1. 4H-SiC in P63mc, Ti on Si's site next to a vacancy of C, 4H polytype, charge +1, spin 1/2, on the hexagonal site of C and the quasi-cubic site of Si, about Cs symmetry, nucleus: Si with 3 C at 1.86 to 1.87 Å, 2.82 Å from the atom with the most spin: hybrid DFT (HSE06) ∫(ρ↑ − ρ↓) dV over the atom's Voronoi cell 0.171 electrons, net s-electron spin within the atom's projector augmented-wave sphere 0.009 electrons, local p-channel spin population (PAW-sphere projection) 0.061 electrons, d contribution to the site's PAW-sphere spin magnetisation 0.006 electrons
2. gaseous MoH(CO), name: carbonylhydridomolybdenum: CCSD(T)//ωB97X-D3(BJ) (remark: not checked against measurements; spin-contaminated) EA_vert 0.74 eV
3. gas-phase reaction SnMe3(iBu) → SnMe3 + iBu: PBE0-D3(BJ) reaction enthalpy for bond cleavage at 298 K 268.8 kJ/mol, reaction entropy ΔSr (298 K, 1 bar) 186 J/(mol K)
4. W(110) (clean surface), reaction MoCl5 → MoCl4* + Cl* at a full inhibitor layer of hexafluoroacetylacetone (enol) (bound by Hhfac → C5HO2F6* + ½ H2; 2.0 per nm²), less one molecule per cell,, simulation cell cross-section 1.48 nm²: r²SCAN+rVV10 (remark: not checked against measurements; from a constrained structure, not a true saddle) ETS relative to the separated reactants -6.23 eV, ΔETS = ETS(with inhibitor) − ETS(without inhibitor), best site on each surface 0.53 eV
5. bare Cu(111), RuO4 adsorbed on a full inhibitor layer of hexafluoroacetylacetone (enol) (bound by Hhfac → C5HO2F6* + ½ H2; 2.7 per nm²), 1.48 nm² cell: r²SCAN+rVV10 (remark: the inhibitors move aside, over an unknown barrier) d_min(O_molecule–Cu_surface) 1.95 angstrom, height of the precursor's Ru relative to the undisturbed layer's topmost non-H atom -3.1 angstrom, adsorbate net charge from Bader analysis -1.95 e
6. intermediate of the gas-phase ligand exchange Al(N(CH3)2)3 + AlH3 → AlH(N(CH3)2)2 + AlH2(N(CH3)2), singlet state, old and new bonds both present: r²SCAN-D4//ωB97X-D3(BJ) (remark: not checked against measurements) enthalpy at 298 K with respect to the infinitely separated reactants -177.8 kJ/mol
7. wurtzite beryllium oxide, copper atom occupying a beryllium lattice site (Cu_Be): G0W0@r²SCAN + r²SCAN relaxation energies (remark: less sure for a partly filled d or f shell; a charge may not be stable; an unsure finite-size correction; the host's gap may be too narrow; not converged with the cell's size; not checked against measurements) (3-/-) thermodynamic transition level above the valence band edge 10.44 eV
8. oxygen vacancy in amorphous In–Ga–Zn–O (In:Ga:Zn = 10:1:1), 177-atom cell, configuration 3, Fermi energy at the conduction band edge, ½O2 reference: DFT (r2SCAN) (remark: a learned potential made the glass; not checked against measurements; corrected for the glass's own relaxation) formation energy E^f[X^q] of the lowest-energy site, q = +2 0.66 eV